DFT results

Formula  Space group  System  Theory  Remark  Highest zone-center phonon [cm-1]
Hg6ZnS2Se5  R3m  -  Stillinger-Weber (force field)  without LO-TO splitting  340
Mg2Nb2O7  C2/m  -  PBEsol  without LO-TO splitting  914
Rb2HfBr4I2  C2/m  on the lattice of Rb2TiBr4I2  r²SCAN  without LO-TO splitting  199
ThTeF2  Pmmn  -0.8% uniaxial strain along [001]  Hartree-Fock  without LO-TO splitting  389
Ag2Zn2TeO6  C2/m  at 16 GPa  PBEsol  without LO-TO splitting  629
Co3Fe2Mn  #123  (110) biaxial strain, ε = +2.4%  MACE-MPA-0 (machine-learned potential)  without LO-TO splitting  249
ZnGaAg2Sr  #44  -  PBEsol  without LO-TO splitting  197
ZnAuNi2  #65  -  PBEsol  without LO-TO splitting  267
SrYSn4  I-4m2  -  SevenNet-0 (machine-learned potential)  doubtful: it relaxed to a cell whose proportions differ from the given one's by over 8%; without LO-TO splitting  151
GaLa2Ge  #225  -  HISS+SOC  without LO-TO splitting  137
Ga3AlRb4Si2Ge2  #44  uniaxial [001] strain of +2.4%, laterally clamped  r²SCAN  without LO-TO splitting  419
Ca3SrTe2S2  #65  -  PBEsol  without LO-TO splitting  263
Cr2MoRh9  P-3m1  -  r²SCAN  without LO-TO splitting  253
Ag2LaCd  #166  -  HSE06  without LO-TO splitting  138
In2As2STe5  #160  lattice fixed to that of Bi2As2STe5  rVV10  without LO-TO splitting  202
fluorine  #64  -  HSE06+D3  without LO-TO splitting  1095
ZnGe4O9  #5  -  HISS  without LO-TO splitting  988
IrTa2  #140  -  PBEsol  without LO-TO splitting  264
Au2CaBaP2  #164  -  LDA  without LO-TO splitting  261
VNbC  R3m  -  PET-OMAD-S (machine-learned potential)  without LO-TO splitting  688
ordered Cd0.75Hg0.25Pt  #139  lattice fixed to that of Cd3Pt4Zn  PET-OMAD-S (machine-learned potential)  without LO-TO splitting  194
LiAuNb  #67  under 3 GPa pressure  PBEsol  without LO-TO splitting  424
BaAg2SiS3Se  P1  -  r²SCAN  without LO-TO splitting  510
YNi4Si  Cmmm  -  PET-OMat-S (machine-learned potential)  without LO-TO splitting  381
ZnAg3La4  #123  under 2 GPa pressure  HSE06  without LO-TO splitting  126
GaHg2Y3  #123  lattice fixed to that of Y3Au2Ga  PBEsol  without LO-TO splitting  172
ZrCdK2O4  #82  -  r²SCAN  without LO-TO splitting  718
Zn2Pd2La4BC  #139  uniaxial [100] strain of +2.4%, laterally clamped  PBEsol  without LO-TO splitting  803
ordered Al0.75In0.25Se  #221  uniaxial [110] strain of +1.6%, laterally clamped  PBEsol  without LO-TO splitting  185
Bi2Mn2Sr  #164  -  HSE06  not the ground state; without LO-TO splitting  166
Y3LaSb2Se2  #6  (100) biaxial strain, ε = -0.5%  r²SCAN  without LO-TO splitting  186
HfBaN2  #129  -  r²SCAN  without LO-TO splitting  717